Simulation summary

- tetragonal GeS₂ [No. 122]: GGA-PBEsol ρ 3.22 g/cm³ [expt.: GeS2 (phase not stated): density = 2.94 g/cm³ (287 K)]
- monoclinic Lu₂Hf₂O₇ [No. 12]: DD-r2SCANH with spin-orbit coupling offset of the lowest direct gap above the band gap computed with DD-r²SCANH 0.20 eV